r²SCAN run on Sr2GaSnS5 in Cmc21 finished: mean Sr Bader volume = 18.8 Å³, mean Ga Bader volume = 12.4 Å³, mean Sn Bader volume = 18.3 Å³, mean S Bader volume = 29.3 Å³
r²SCAN+U run on MnGa2AsO8 in Cmmm finished: mean atomic volume = 9.7 Å³/atom
r²SCAN run on Yb2Tl in Pnma finished: plasma frequency = 1.54 eV, Fermi-surface rms average of v_F = 1.38 ×10⁵ m/s, ρ·λ = 32.2 ×10⁻¹⁶ Ω m², plasma frequency along the direction where it is lowest = 1.27 eV, ω_p,max = 1.93 eV, ρλ product along the best axis = 21.1 ×10⁻¹⁶ Ω m²
r²SCAN run on Ni3Pd in I4/mmm finished: Im ε_inter at ħω = 0.5 eV = 45, Im ε_inter at ħω = 0.75 eV = 34, Im ε_inter at ħω = 1 eV = 32, Im ε_inter at ħω = 1.25 eV = 36, Im ε_inter at ħω = 1.5 eV = 30, Im ε_inter at ħω = 2 eV = 22
r²SCAN run on Ca2Rh4CuSb3 in P-4m2 finished: nearest-neighbour bond length d(Rh–Sb) = 2.55 Å, nearest-neighbour bond length d(Rh–Cu) = 2.57 Å, nearest-neighbour bond length d(Ca–Rh) = 3.23 Å
r²SCAN+rVV10 run on C7H5N in Pc finished: E_hull = 366 meV per atom, cohesive energy per atom = 5.21 eV/atom, crystal density = 1.31 g/cm^3
r²SCAN+rVV10 run on Rb2Tl2HgBr6 in C2/m finished: effective mass of electrons in the [101] direction = 0.82 m₀, electron effective mass m_e* along the b direction = 1.2 m₀, m_e* at 6° from [10−1] = 26 m₀
r²SCAN run on La2Pt3CuZn4 in P-4m2 finished: nearest-neighbour bond length d(Cu–Zn) = 2.49 Å, nearest-neighbour bond length d(Pt–Zn) = 2.49 Å, nearest-neighbour bond length d(La–Pt) = 3.20 Å
r²SCAN shifted to the HSE06 gap run on chalcopyrite BeSnP2 finished: refractive index perpendicular to the c axis at 589 nm = 3.50, c-axis refractive index at 589 nm = 3.32
r²SCAN run on Nb4ZnC2S in P-6m2 finished: Im ε_inter at ħω = 3 eV = 14, Im ε_inter at ħω = 5 eV = 10
r²SCAN run on Ca11Au4In9 in Cmmm finished: average Bader charge of Ca = 1.33 e, average Bader charge of Au = -1.42 e, average Bader charge of In = -1.00 e
r²SCAN run on L12 NbZn3 in Pm-3m finished: mean Nb Bader volume = 15.5 Å³, mean Zn Bader volume = 14.6 Å³
r²SCAN+rVV10 run on RbCuSb2Cl8 in P-1 finished: modulus of the copper nuclear quadrupole coupling e²Qq/h = 46.4 MHz, maximum copper nuclear quadrupole resonance (NQR) frequency = 23.6 MHz, electric field gradient V_zz at Sb = -20.4 ×10²¹ V/m², EFG asymmetry (Sb) = 0.38, modulus of the antimony nuclear quadrupole coupling e²Qq/h = 268 MHz, maximum antimony nuclear quadrupole resonance (NQR) frequency = 78.3 MHz
r²SCAN run on stannite Cu2BeSnS4 finished: average Bader charge of Cu = 0.53 e, average Bader charge of Be = 1.67 e, average Bader charge of Sn = 1.55 e, average Bader charge of S = -1.07 e
r²SCAN+rVV10 run on Rb2UGeTe4 in P2/m finished: average electron effective mass = 6.40 m₀
r²SCAN+rVV10 shifted to the HSE06 gap run on Cs3Pb2SnCl9 in P-3m1 finished: theoretical absorption onset energy minus bandgap = 0.02 eV, E_onset (direct absorption, α = 10/μm) = 2.98 eV, α_direct at λ = 589 nm = 0.82 per μm, ideal solar cell efficiency η (thickness L = 0.5 μm, direct absorption) = 19.8 %